First-principles data

monoclinic Mn$_2$AlF$_9$ in C2/c, monoclinic by PBE+U -> lattice parameter a 7.492 Å, unit cell dimension b 12.48 Å, length of lattice vector c 7.541 Å, lattice angle β of the conventional cell 90.80 °
monoclinic Ge$_2$BiSbTe$_5$ in Cm, monoclinic, under biaxial strain of -0.75% in the (001) plane by DFT-r2SCAN -> lattice parameter a 13.57 Å, unit cell dimension b 6.083 Å, length of lattice vector c 9.613 Å, volumetric mass density 6.342 g/cm3, average nearest-neighbor distance 2.814 Å, smallest first-neighbour distance of germanium 2.737 Å
monoclinic ordered MnSe$_{0.5}$Te$_{0.5}$ in P2/m, monoclinic, uniaxial strain ε = -1.5% along [001] by DFT-r2SCAN -> lattice parameter a 4.008 Å, unit cell dimension b 4.007 Å, length of lattice vector c 5.550 Å, volumetric mass density 5.896 g/cm3, average nearest-neighbor distance 2.775 Å, smallest first-neighbour distance of selenium 2.775 Å
Ag9InSn2 in P-6m2 by DFT-PBE -> lattice parameter a 3.097 Å, length of lattice vector c 28.81 Å, volumetric mass density 9.180 g/cm3, average nearest-neighbor distance 2.947 Å, smallest first-neighbour distance of silver 2.906 Å, largest Ag–ligand distance in the first coordination shell 3.119 Å